First-principles data

Q: What does SOGGA give for zinc-blende MnN in F-43m?
A: The volume is 9.2 Å³/atom.

Q: What does TASK give for HgMg₄Se₂Te₃ in #44?
A: The hole mass (harmonic mean over directions) is 0.618 m_e.

Task: estimate the PBEsol result for InNi₂Ti in #225 (remark: without LO-TO splitting).
Answer: top optical phonon 223 cm-1

Q: What does HSE12s give for Al₂ZnTi₃ in #123?
A: The volume is 15.9 Å³/atom.

Q: What does optB88-vdW give for LaNbS4 in I41/a (remark: doubtful: it includes the strain energy of another functional's geometry)?
A: The energy of formation is -1.57 eV/atom.

Task: estimate the r²SCAN-L result for NiIrZrCd in #216.
Answer: volume 16.6 Å³/atom

Task: estimate the PET-OMat-S (machine-learned potential) result for PbZn3S2Te2 in R3m.
Answer: volume 27.7 Å³/atom

Q: What does rVV10 give for TiZrHfTe₃S₃ in #1?
A: The energy of formation is -1.16 eV/atom.

Q: What does HSE06 give for Ti2MoB2 in P4/mbm?
A: The calculated band gap is 0.00 eV.

Q: What does CHGNet 0.3.0+D3(BJ) (machine-learned potential) give for 2H-SnS₂ in #164 ((10-10) biaxial strain, ε = -0.8%)?
A: The lowest optical phonon at the zone centre (negative if imaginary) is 140.5 cm⁻¹.

Task: estimate the SCAN result for Be₂BaSb₂ in #139.
Answer: density of states within about 0.2 eV of the Fermi level 0.057 states/eV per atom

Q: What does r²SCAN give for GaCuCl₄ in #82 ((001) in-plane biaxial strain of +2%, no out-of-plane cell relaxation)?
A: The lowest optical phonon at the zone centre (negative if imaginary) is 53.74 cm⁻¹, the mean electronic relative permittivity is 3.051, the long-wavelength refractive index (mean over directions) is 1.747 and the birefringence (extraordinary less ordinary index) is 0.067.